First-principles data

HSE06 ΔSCF on r²SCAN geometries run on amorphous In-Zn-O with In:Zn = 1:3, Zn atom (with a share of the trapped electrons; neighbours O at 2.06 and 2.08 Å; H at 1.60 Å; nearest metal Zn at 2.61 Å; 1.48 Å from the defect) at an O vacancy with one H 2.5 Å away (charge -1; as H on metal; the missing O was bonded to 1 In and 3 Zn; the metals nearest to the vacant site are Zn at 1.5 Å, Zn at 1.7 Å, In at 2.1 Å, Zn at 2.1 Å and Zn at 3.1 Å) (remark: not checked against measurements; a learned potential made the glass; it may ionize in a larger cell; metals trap two of the electrons, and in HSE06 such forms are almost never as stable as charge +1; without the cell's charged background, about 0.2 eV higher per unit of positive charge) finished: ΔBE(Zn 2p) relative to the Zn mean in the defect-free film = 0.14 eV
r²SCAN ΔSCF run on amorphous In-Ga-Zn oxide (In:Ga:Zn = 2:1:3), Zn atom (neighbours O at 1.86, 2.00, 2.05 and 2.06 Å; nearest metal Zn at 2.92 Å), defect-free, quenched sample 6 (remark: not checked against measurements; a learned potential made the glass) finished: ΔBE(Zn 2p) relative to the Zn mean in the defect-free film = 0.31 eV
PBEsol ΔSCF on HSE06 geometries run on a-HfO2-coated a-InGaZn4O7, Zn atom (bonded to 4 O at 1.88 to 2.02 Å; 5.0 Å from the defect's centre; 6.9 Å into the amorphous InGaZn4O7 from the other interface) at N on O's site with added H (charge +6; 4.0 Å into the amorphous InGaZn4O7 from the interface) in a stack (remark: atoms' shifts narrowly missed their lab check; one small model of the interface; includes a wider rearrangement of the stack; an unsure alignment; atoms move off their sites) finished: Zn 2p binding energy shift relative to the average inside the defect-free amorphous InGaZn4O7 = 0.04 eV, initial-state part of ΔEB(Zn 2p) w.r.t. the mean EB of interior sites in amorphous InGaZn4O7 with the defect absent = 0.16 eV, final-state shift ΔEFS(Zn 2p) vs. the mean line inside a-InGaZn4O7 without the defect = -0.12 eV
r²SCAN ΔSCF run on non-crystalline In–Ga–Zn oxide with [In]:[Ga]:[Zn] = 3:1:2, Zn atom (with a share of the trapped electrons; neighbours O at 1.90, 2.08 and 2.35 Å; nearest metal Ga at 2.42 Å; 2.07 Å from the defect) at an O vacancy holding one H (charge -1; as H on metal; the missing O was bonded to 1 In, 1 Ga and 2 Zn; nearest metals Ga at 2.0 Å, Zn at 2.1 Å, Zn at 2.1 Å, In at 2.5 Å and Ga at 3.3 Å) (remark: not checked against measurements; a learned potential made the glass; it may ionize in a larger cell; metals trap two of the electrons, and in HSE06 such forms are almost never as stable as charge +1; without the cell's charged background, about 0.2 eV higher per unit of positive charge) finished: ΔBE(Zn 2p) relative to the Zn mean in the defect-free film = -0.05 eV
r²SCAN ΔSCF run on amorphous In-Zn-O with In:Zn = 5:1, Zn atom (neighbours O at 1.90, 1.97, 2.10 and 2.16 Å; nearest metal Zn at 2.74 Å; 2.33 Å from the defect) at an O vacancy (charge +2; the missing O was bonded to 2 In and 1 Zn; nearest metals Zn at 2.3 Å, In at 2.5 Å, In at 2.9 Å, Zn at 3.2 Å and In at 3.2 Å) (remark: not checked against measurements; a learned potential made the glass; without the cell's charged background, about 0.2 eV higher per unit of positive charge) finished: ΔBE(Zn 2p) relative to the Zn mean in the defect-free film = 0.87 eV
LAK ΔSCF on r²SCAN geometries run on amorphous In-Ga-Zn oxide (In:Ga:Zn = 1:3:2), nearest metal to an H on metal at an O vacancy holding two H (charge 0) (remark: not checked against measurements; a learned potential made the glass) finished: mean Zn 2p core-level binding-energy shift over 4 Zn sites (relative to the Zn mean in the defect-free film) = 0.23 eV, Zn 2p binding energy minus its mean value in the defect-free film (minimum over 4 Zn sites) = -0.12 eV, XPS binding-energy shift of Zn 2p from the zinc average in the defect-free film (highest value among 4 sites where the probed atom is Zn) = 0.68 eV, Zn 2p XPS BE shift variability between sites where the probed atom is Zn (1 SD, n = 4) = 0.33 eV
r²SCAN ΔSCF run on amorphous In-Zn-O with In:Zn = 1:5, Zn atom (with a share of the trapped electrons; neighbours O at 1.85 and 2.10 Å; nearest metal Zn at 2.42 Å; 3.02 Å from the defect) at interstitial H (charge -1; as a hydroxyl; nearest metals Zn at 2.4 Å, Zn at 2.4 Å, In at 2.6 Å, Zn at 2.7 Å and In at 2.9 Å) (remark: not checked against measurements; a learned potential made the glass; it may ionize in a larger cell; metals trap two of the electrons, and in HSE06 such forms are almost never as stable as charge +1; without the cell's charged background, about 0.2 eV higher per unit of positive charge) finished: ΔBE(Zn 2p) relative to the Zn mean in the defect-free film = 0.14 eV
r²SCAN ΔSCF run on amorphous In-Ga-Zn oxide (In:Ga:Zn = 1:3:6), Zn atom (neighbours O at 1.89, 2.00 and 2.02 Å; H at 1.65 Å; nearest metal Zn at 2.90 Å; 1.65 Å from the defect) at an O vacancy holding one H (charge +1; as H on metal; the missing O was bonded to 1 In, 1 Ga and 2 Zn; nearest metals Zn at 1.9 Å, Zn at 2.0 Å, Ga at 2.4 Å, In at 2.4 Å and Zn at 2.9 Å) (remark: not checked against measurements; a learned potential made the glass; without the cell's charged background, about 0.2 eV higher per unit of positive charge) finished: ΔBE(Zn 2p) relative to the Zn mean in the defect-free film = 0.53 eV